First-principles data

Y3Ag2Si3 in Cmcm, No. 63 was studied in r²SCAN, where its ρ × λ (worst axis) equals 68.3 ×10⁻¹⁶ Ω m² and its spin polarization of the current equals 23 %. Mn3FeAs2 in Ibam, No. 72 was studied in r²SCAN, where its ρ × λ (worst axis) equals 86.4 ×10⁻¹⁶ Ω m². Y4CuS2 in Cmcm, No. 63 was studied in r²SCAN, where its ρ × λ (worst axis) equals 52.1 ×10⁻¹⁶ Ω m². Within r²SCAN, Zr4Al2S in C2/m, No. 12 is found to have a ρ × λ (worst axis) of 24.2 ×10⁻¹⁶ Ω m². Within r²SCAN, Ta4GeC2Sb in P-6m2, No. 187 is found to have a ρ × λ (worst axis) of 16.9 ×10⁻¹⁶ Ω m². Within r²SCAN, SrCaGe4 in Immm is found to have a ρ × λ (worst axis) of 29.1 ×10⁻¹⁶ Ω m². Within r²SCAN, CdSnGeAsP in P1, No. 1 is found to have a ρ × λ (worst axis) of 665 ×10⁻¹⁶ Ω m². Within r²SCAN, Li5RuO6 in C2/m, No. 12 is found to have a ρ × λ (worst axis) of 60.3 ×10⁻¹⁶ Ω m² and a spin polarization of the current of 100 %. B82 Ni2In was studied in r²SCAN, where its ρ × λ (worst axis) equals 24.0 ×10⁻¹⁶ Ω m². Sr2AuZn2 in Amm2 was studied in r²SCAN, where its ρ × λ (worst axis) equals 14.7 ×10⁻¹⁶ Ω m². Within r²SCAN+rVV10, La4GeSbN in Cmcm, No. 63 is found to have a ρ × λ (worst axis) of 64.7 ×10⁻¹⁶ Ω m² and a spin polarization of the current of 9 %. Within r²SCAN, TiV2Ga in Cmcm, No. 63 is found to have a ρ × λ (worst axis) of 27.2 ×10⁻¹⁶ Ω m².